Computed values

[r²SCAN] Ga2BAs3 (space group I-4m2), -1.5% biaxial strain in the (001) plane: volume = 19 Å³ per atom
[MS0] As2BaO8Zr (space group P-3, No. 147): volume = 16 Å³ per atom
[PET-OMAD-S (machine-learned potential)] GeLi2PbS2Se2 (space group Fmm2, No. 42) (remark: without LO-TO splitting): top optical phonon = 371 cm⁻¹
[mBEEF] Al2GaN4Sc (space group Cmmm, No. 65), ε_biax = -1% in the (100) plane: energy relative to the unstrained cell = 4.254 meV/atom, mean in-plane stress, positive in tension = -6.312 GPa
[DD-RSH-CAM] Au2BaO2 (space group I41/amd, No. 141): calculated band gap = 3.3 eV
[r²SCAN] AsInPt5 (space group P4/mmm, No. 123): resistivity from phonons at 300 K (in the basal plane) = 18.07 μΩ cm, resistivity from phonons at 300 K (along c) = 11.60 μΩ cm, electron-phonon coupling constant λ = 0.107, electrons' mean free path at 300 K = 32.30 nm
[optB86b-vdW] GaPt5 (space group P-62m, No. 189): calculated band gap = 0.0 eV
[r²SCAN] NaO4RbSe (space group I-4, No. 82): energy of formation = -1.5 eV per atom
[GGA-PBEsol] Ba2BeN2 (space group I4/mmm, No. 139), +1.5% axial strain along [100] at fixed cross-section (remark: doubtful): static permittivity = 50
[GGA-PBEsol] HfSnGe2O8 (space group C2/m): lowest optical phonon at the zone centre (negative if imaginary) = 86.14 cm⁻¹, mean electronic relative permittivity = 4.692, mean lattice thermal conductivity at 300 K with a single isotope of each element = 16.32 W/(m K), long-wavelength refractive index (mean over directions) = 2.166
[GGA-PBEsol] CuHfSc2 (space group P4/mmm, No. 123): energy of formation = -0.1 eV per atom
[DD-r2SCANH] CdZn2O3 (space group P63mc), on the lattice of MgZn2O3: calculated smallest direct gap = 2.106 eV
[r²SCAN] Mo2Ru4AgAl (space group R-3m), -1.2% uniaxial strain along [0001]: calculated band gap = 0.0 eV
[optB88-vdW] AuGaSe2 (space group R-3m, No. 166) (remark: doubtful: it includes the strain energy of another functional's geometry): energy of formation = -0.2 eV per atom
[HSE] AuMgNNi2 (space group P4/mmm, No. 123) (remark: without LO-TO splitting): top optical phonon = 692 cm⁻¹
[SevenNet-l3i5 (machine-learned potential)] Ag3NPd (space group Pm-3m, No. 221): shear modulus (Hill average) = 40.93 GPa, Young's modulus (Hill average) = 112.3 GPa, elastic constant C11 = 226.1 GPa, elastic constant C12 = 106.8 GPa, elastic constant C44 = 31.67 GPa, Poisson's ratio (Hill average) = 0.372
[HSE] BSi2As (space group I-42d), -0.75% biaxial strain in the (001) plane: volume = 16 Å³ per atom
[DFT-LDA] BaN3V (space group Cmcm, No. 63) (remark: doubtful: it includes the strain energy of another functional's geometry): energy of formation = -1.2 eV per atom
[LDA (VWN)] BiS2SeY (space group P2/m, No. 10): mean electron mass = 0.30 electron masses
[PET-MAD-S 1.6 (machine-learned potential)] F6SrZr (space group Fm-3m, No. 225): volume = 22 Å³ per atom
[r2SCAN+D4] LiLaTe2 (space group R-3m) (remark: without LO-TO splitting): top optical phonon = 200 cm⁻¹
[r²SCAN] antiperovskite Mg3NP: density = 2.736 g/cm³, mean distance to the nearest neighbour = 2.248 Å, lattice constant a = 4.152 Å, mean distance from the P site to its 12 nearest neighbours = 2.936 Å
[HSE] AuNaORb2 (space group P4/mmm, No. 123): calculated smallest direct gap = 1.761 eV
[r²SCAN] P2Si2TaV (space group P4mm, No. 99), with the lattice vectors of TaVSi2As2: mean distance to the nearest neighbour = 2.549 Å, mean distance from the P site to its 9 nearest neighbours = 2.767 Å